Computed values

r²SCAN predicts that hexagonal FeGe (space group P6/mmm) has a photon-energy span of the hyperbolic band of 0.00 eV, a chroma C* of 2, a L* value of 77, a red–green coordinate a* of -1, a colour coordinate b* of 2 and a smallest principal plasma frequency ħω_p of 2.14 eV. r²SCAN predicts that the iron cobalt boride Fe2CoB2 (space group P4/mbm, no. 127) has a cell volume per atom of 8.7 Å3/atom. G₀W₀@r2SCAN (with r2SCAN's spin-orbit coupling added) predicts that the magnesium zinc oxide Mg3ZnO4 (space group I4/mmm, no. 139) has a computed min. direct gap (G0W0, incl. SOC) of 6.59 eV and a computed energy difference between the lowest direct and fundamental quasiparticle gaps (G₀W₀ including spin–orbit coupling) of 1.21 eV. r2SCANh gives TiGeO4 (space group Cmmm, no. 65) a computed band gap Eg of 2.64 eV. Boltzmann equation in the hybrid HSE06 predicts that InAl3P4 (space group P-43m) (temperature: 300, grain: 2) has a HSE06-BTE ⟨κl⟩ at 300 K of 36.27 W m⁻¹ K⁻¹, a LTC in the most thermally resistive direction at 300 K from the phonon Boltzmann equation at the HSE06 level of 36.27 W m⁻¹ K⁻¹, a ratio of κL along the most conductive direction to that along the least conductive at 300 K (Boltzmann transport, HSE06) of 1.00, a HSE06-BTE average phonon linewidth normalized by frequency at 300 K of 0.40 %, a κC/(κP + κC) at 300 K (phonon BTE, HSE06) of 0.65 % and an average lattice thermal conductivity at 300 K for a grain size of 2 nm (BTE, HSE06) of 1.36 W m⁻¹ K⁻¹. r2SCAN+rVV10, calibrated predicts that MgPt2Sn2 intermetallic (space group P-3m1, no. 164) has an IS (119Sn) of 1.66 mm/s. r2SCAN's bands fitted to HSE06's (with spin-orbit coupling) predicts that Cu2MgSnTe4 (space group I-42m) has a HSE06 band gap of the underlying bands, including spin–orbit coupling of 0.71 eV. r2SCAN+D4 predicts that YSbS3 (space group P2_1/m, no. 11) has a magnetic moment of 0.00 μB per atom.